compound & space group & system & method & remark & result \\
\hline
4H-SiC & P63mc & S on C's site next to vanadium (V, which isn't a vacancy) on Si's site & DFT-HSE06 & - & complex binding energy ((S$_{C}$–V$_{Si}$)$^{•••}$ from S$_{C}^{••}$ + V$_{Si}^{•}$, positive means attraction) 0.02 eV; complex binding energy ((S$_{C}$–V$_{Si}$)$^{••}$ from S$_{C}^{••}$ + V$_{Si}^{×}$, positive means attraction) 0.89 eV; complex binding energy ((S$_{C}$–V$_{Si}$)$^{•}$ from S$_{C}^{••}$ + V$_{Si}$′, positive means attraction) 1.90 eV; complex binding energy ((S$_{C}$–V$_{Si}$)$^{×}$ from S$_{C}^{•}$ + V$_{Si}$′, positive means attraction) 1.68 eV \\
CsF$_{6}$Sb & #148 & hydrogen interstitial & r²SCAN with HSE06 band edges & further charges may be stable & number of singly occupied orbitals in the +1 charge state 0.00; number of singly occupied orbitals in the 0 charge state 1; number of singly occupied orbitals in the -1 charge state 0.00 \\
oxyapatite (Ca$_{10}$O$_{25}$P$_{6}$) & - & - & DFT-r2SCAN & - & E$_{f}$ -3.14 eV per atom \\
Ho3PrS6 & P2_1/m & zirconium-for-praseodymium substitution, in the growth environment that most promotes this defect & r²SCAN with HSE06 band edges & further charges may be stable & formation energy for E$_{F}$ in the middle of the band gap 0.42 eV \\
Ir$_{1-x}$Rh$_{x}$ (x = 0.508) & #225 & random alloy & DFT-r2SCAN & - & E$_{f}$ -0.02 eV per atom \\
AlSnSbO6 & P-31c & W on Sb's site & r²SCAN with HSE06 band edges & further charges may be stable & zero-phonon energy for hole capture at a centre of charge 0 3.05 eV; lattice reorganization energy λ (h⁺ capture, initial q = 0) 0.74 eV; avg. phonon energy (h⁺ capture at q = 0) 87 meV; lower bound on the electron–phonon coupling strength (Huang–Rhys S) for hole capture at defect charge 0 8.5; crossing-point barrier for nonradiative multiphonon hole capture by the center in charge state 0 1.80 eV; vertical emission energy for radiative hole capture by the 0 state 2.31 eV \\
α-Al$_{2}$O$_{3}$ & #167 & lanthanum–copper complex (La$_{Al}$–Cu$_{i}$) & DFT-r2SCAN & the host may rearrange around La_Al–Cu_i(-1) & (+1/−1) charge transition level above the VBM 6.12 eV \\
H$_{8}$KN$_{3}$ & #20 & (100) slab, terminated by a half-occupied layer of K over 2 H & r²SCAN+rVV10 & - & half the trace of the surface stress tensor (tensile positive) 0.1 N/m \\
MgO$_{6}$TeW & #146 & - & r²SCAN+rVV10 & - & calculated direct band gap with SOC 3.77 eV \\
Ag$_{2}$S$_{4}$SnZn & #82 & lithium substituting for zinc, at the chemical potential limit most favorable to the defect & r²SCAN with HSE06 band edges & - & formation energy E$_{f}$ of the defect with charge 0 for a Fermi level at the top of the valence band 0.90 eV; formation energy E$_{f}$ of the defect with charge -1 for a Fermi level at the top of the valence band 0.98 eV \\
GeO2 & - & Al migration by the interstitial mechanism, rutile, charge +3 & DFT-r2SCAN & this method missed its lab check & migration barrier along [0 0 1] 0.55 eV \\
NiS3O9 & Cc & (010) surface, ending in half a plane of Ni over O, from the bulk band edges & r²SCAN+U & - & E$_{vac}$ − E$_{VBM}$ 8.66 eV \\
rhombohedral AgBiSe2 & R-3m & Se on Bi's site & r²SCAN with HSE06 band edges & - & (+1/−1) charge transition level above the VBM 0.31 eV; (+1/−1) charge transition level below the CBM 0.42 eV \\
orthorhombic Ca$_{2}$Si & #62 & aluminum substituting for silicon, at the chemical potential limit most favorable to the defect & r²SCAN with HSE06 band edges & - & formation energy for E$_{F}$ in the middle of the band gap 0.54 eV \\
HfO$_{4}$Zr & #7 & vacancy–vacancy complex (Vac$_{Hf}$–Vac$_{O}$), ordered alloy structure & PBE0 & the host may rearrange around v_Hf–v_O(+1); the host may rearrange around v_Hf(-1); v_Hf can rearrange into a lower defect & complex binding energy ((Vac$_{Hf}$–Vac$_{O}$)$^{•}$ from Vac$_{Hf}$′ + Vac$_{O}^{••}$, positive means attraction) 1.71 eV \\
mazorite (Ba$_{3}$O$_{8}$P$_{2}$) & - & fluorine substituting for oxygen, 6c site at fractional coordinates (0, 0, 0.33), growth optimized for forming this defect & r²SCAN with HSE06 band edges & - & formation energy E$_{f}$ of the defect with charge +1 for a Fermi level at the top of the valence band -2.55 eV; formation energy E$_{f}$ of the defect with charge 0 for a Fermi level at the top of the valence band 2.72 eV; formation energy E$_{f}$ of the defect with charge -1 for a Fermi level at the top of the valence band 6.87 eV \\
Mg$_{2}$O$_{4}$Si & #227 & (100) slab, terminated by a half-occupied layer of Mg$_{2}$O$_{4}$ over Si, Mg$_{2}$O$_{4}$ and Si, from the bulk band edges & DFT-HSE06 & - & E$_{vac}$ − E$_{VBM}$ 10.46 eV \\
Ba$_{3}$Ca$_{2}$N$_{6}$Si$_{2}$ & #15 & (11$\bar{1}$) slab, terminated by a half-occupied layer of Ca over N, from the bulk band edges & DFT-HSE06 & - & CBM depth below vacuum -0.40 eV \\
BaGeO$_{6}$Te & #149 & barium vacancy & r²SCAN with HSE06 band edges & - & emission FWHM at room temperature for electron capture in charge state -1 0.84 eV \\
Bi2Pt2O7 & Fd-3m & interstitial Pt, in equilibrium with the phases into which the crystal would decompose & r²SCAN with HSE06 band edges & - & formation energy E$_{f}$ of the defect with charge +4 for a Fermi level at the top of the valence band 4.79 eV; formation energy E$_{f}$ of the defect with charge +2 for a Fermi level at the top of the valence band 3.81 eV; formation energy E$_{f}$ of the defect with charge -1 for a Fermi level at the top of the valence band 7.39 eV; formation energy E$_{f}$ of the defect with charge -2 for a Fermi level at the top of the valence band 8.60 eV; formation energy E$_{f}$ of the defect with charge -3 for a Fermi level at the top of the valence band 10.07 eV \\
NaO$_{6}$OsPr$_{2}$ & #14 & (010) slab, terminated by O over O, from the bulk band edges & DFT-r2SCAN & 4f levels left out & CBM depth below vacuum 3.48 eV \\
BaMnO$_{2}$Se & #63 & (010) slab, terminated by Se over Ba, from the bulk band edges & DFT-HSE06 & - & E$_{vac}$ − E$_{VBM}$ 5.80 eV \\
Ba$_{3}$F$_{8}$Sr & #139 & (112) slab, terminated by F over 3 F & DFT-r2SCAN & - & outward relaxation of surface F atoms relative to the slab center -0.13 Å \\
Y3Si4 & Cmcm & (001) surface, ending in Si over Y and, on the other side, ending in Y over Si & DFT-r2SCAN & - & mean surface excess energy per unit area 1.06 J/m^2; half the trace of the mean surface stress tensor (tensile positive) 1.1 N/m \\
Al$_{7}$FO$_{16}$Sr$_{6}$ & #122 & lanthanum substituting for strontium, 8c site at fractional coordinates (0, 0, 0.3), growth optimized for forming this defect & r²SCAN with HSE06 band edges & further charges may be stable & formation energy for E$_{F}$ in the middle of the band gap -1.36 eV \\
orthorhombic BeSiN2 & Pna21 & O on N's site, site 4a at 0.08 0.13 0.38 & DFT-HSE06 & - & (+1/−1) charge transition level above the VBM 5.15 eV; (+1/−1) charge transition level below the CBM 1.35 eV \\
H$_{2}$NbO$_{6}$P$_{2}$ & #2 & - & r²SCAN+rVV10 & - & E$_{f}$ -2.00 eV per atom \\
ISe$_{4}$Tc$_{3}$ & #14 & selenium vacancy, lattice site 4e (0.3, 0.6, 0.26), growth environment where the defect forms most readily & r²SCAN+rVV10 with HSE06 band edges & - & formation energy E$_{f}$ of the defect with charge +1 for a Fermi level at the top of the valence band 1.48 eV; formation energy E$_{f}$ of the defect with charge 0 for a Fermi level at the top of the valence band 1.77 eV \\
N$_{2}$OZr$_{2}$ & #1 & native zirconium interstitial & DFT-HSE06 & further charges may be stable & (+4/+3) charge transition level above the VBM 1.66 eV; (+4/+3) charge transition level below the CBM 0.99 eV; (+3/+2) charge transition level above the VBM 1.90 eV; (+3/+2) charge transition level below the CBM 0.75 eV; (+2/+1) charge transition level above the VBM 2.20 eV; (+2/+1) charge transition level below the CBM 0.45 eV \\
Co2PdTa4Se12 & C2/m & - & r²SCAN+rVV10 & - & calculated 1L band gap 0.00 eV \\
monoclinic O$_{2}$Zr & - & silicon–fluorine complex (Si$_{Zr}$–F$_{i}$) & DFT-r2SCAN & Si_Zr–F_i can rearrange into a lower defect; F_i can rearrange into a lower defect & complex binding energy ((Si$_{Zr}$–F$_{i}$)′ from Si$_{Zr}^{×}$ + F$_{i}$′, positive means attraction) 0.65 eV \\
ThNF & R-3m & Y on Th's site & r²SCAN with HSE06 band edges & - & (0/−1) charge transition level above the VBM 0.04 eV \\